alpha-cristobalite SiO2 (101) surface carrying 4.9 × 10¹⁴ single silanols/cm², band of the Hf-O stretch of OH bonded to Hf (mixed with the bend of OH bonded to Hf; the 2nd highest in wavenumber of 3 such; one mode per cell) at the reacting site before the step Hf-O-H* + SiH(NMe2)3 → Hf-O-SiH(NMe2)2* + HNMe2 (earlier: HfCl4 binds at O-H and loses Cl as HCl, then H2O replaces the grafted group's Cl with OH, releasing HCl (three times)), cell area 1.6 nm² by GGA-PBEsol → d_avg of the bonds involved in the stretching mode 1.993 Å
clean In2O3(111) (bixbyite, space group Ia-3), surface In atom (bonded to 5 O, and to N of the adsorbate; 1.2 Å below the adsorbate-free surface's top heavy atom) beside intact adsorbed pyridine, adsorbed at a surface density of 0.56 × 10¹⁴ per cm² by r²SCAN+rVV10 → min. In-O bond distance 2.13 Å, max. In-O bond distance 2.22 Å, In–N bond length to the adsorbate 2.41 Å
β-Ga2O3 [#12], O vacancy neighboring a substitutional Be impurity at the Ga site, charge +1, on the O site with 3 Ga at 1.84 to 1.94 Å and the Ga site with 4 O at 1.84 to 1.87 Å, atom: Ga with 5 O at 1.89 to 2.02 Å, 2.2 Å from the defect by r²SCAN → net Bader charge on Ga in the ground state 1.94 e, shift in the QTAIM atomic charge of Ga from its value in the defect-free crystal -0.06 e
Rh [#225], pair of substitutional copper (replacing rhodium) and interstitial oxygen atoms, 108 atoms in the defect-free supercell by r²SCAN (remark: not checked against measurements) → maximum binding energy among the configurations examined (attraction positive) 0.344 eV